Calculated properties

Cu3SnSe2S2 (C2)
functional: r²SCAN
minimum copper–sulfur bond distance d_min: 2.27 Å
minimum copper–selenium bond distance d_min: 2.41 Å
minimum tin–sulfur bond distance d_min: 2.46 Å

RuScB₂ (Pnma)
functional: r²SCAN
NN B–B separation: 1.74 Å
minimum ruthenium–boron bond distance d_min: 2.17 Å
minimum scandium–boron bond distance d_min: 2.48 Å

Ta2CrFe (P4/mmm)
functional: r²SCAN
minimum tantalum–chromium bond distance d_min: 2.65 Å
minimum tantalum–iron bond distance d_min: 2.65 Å

NbNiRhIn (F-43m)
functional: r²SCAN
minimum niobium–nickel bond distance d_min: 2.72 Å
minimum niobium–rhodium bond distance d_min: 2.72 Å
minimum nickel–indium bond distance d_min: 2.72 Å

V4Pd5 (I4/mmm)
functional: r²SCAN
NN Pd–Pd separation: 2.70 Å
NN V–V separation: 2.71 Å

Cu₄As (I4/m)
functional: r²SCAN
NN Cu–Cu separation: 2.55 Å
minimum copper–arsenic bond distance d_min: 2.57 Å

CrFe₄LaSr₄O₁₅ (Cm)
functional: r2SCAN+U
minimum chromium–oxygen bond distance d_min: 1.67 Å
minimum iron–oxygen bond distance d_min: 1.84 Å
minimum lanthanum–oxygen bond distance d_min: 2.63 Å
minimum strontium–oxygen bond distance d_min: 2.63 Å

Sn₇Co₂Sc₃ (Cmmm)
functional: r²SCAN
minimum cobalt–tin bond distance d_min: 2.39 Å
minimum scandium–tin bond distance d_min: 3.14 Å

GaTl₅Br₆ (C2/m)
functional: r2SCAN+rVV10
minimum gallium–bromine bond distance d_min: 3.13 Å
minimum thallium–bromine bond distance d_min: 3.26 Å

Al₃Ga₂Ag₆ (R3̄m)
functional: r²SCAN
minimum silver–aluminum bond distance d_min: 2.77 Å
minimum silver–gallium bond distance d_min: 2.81 Å

Bi₂BaNa₄ (R3̄m)
functional: r2SCAN+rVV10
minimum sodium–bismuth bond distance d_min: 3.10 Å
minimum barium–bismuth bond distance d_min: 3.77 Å

MgSr₂ (I4/mmm)
functional: r²SCAN
minimum strontium–magnesium bond distance d_min: 3.63 Å

Fe₇CoSr₈O₂₄ (Pm3̄m)
functional: r2SCAN+U
minimum iron–oxygen bond distance d_min: 1.91 Å
minimum cobalt–oxygen bond distance d_min: 1.94 Å
minimum strontium–oxygen bond distance d_min: 2.71 Å

Mg3CuAl3Si2 (P-62m)
functional: r²SCAN
minimum aluminum–silicon bond distance d_min: 2.55 Å
minimum copper–aluminum bond distance d_min: 2.56 Å
minimum magnesium–copper bond distance d_min: 2.67 Å

C₁₂H₉ClN₄O₃ (Cc)
functional: r2SCAN+rVV10
minimum hydrogen–nitrogen bond distance d_min: 1.02 Å
minimum carbon–hydrogen bond distance d_min: 1.08 Å
minimum carbon–oxygen bond distance d_min: 1.23 Å
minimum oxygen–nitrogen bond distance d_min: 1.24 Å
minimum carbon–nitrogen bond distance d_min: 1.32 Å
NN C–C separation: 1.37 Å

VCrKBr₆ (P3̄1c)
functional: r2SCAN+U+rVV10
minimum chromium–bromine bond distance d_min: 2.53 Å
minimum vanadium–bromine bond distance d_min: 2.63 Å
minimum potassium–bromine bond distance d_min: 3.21 Å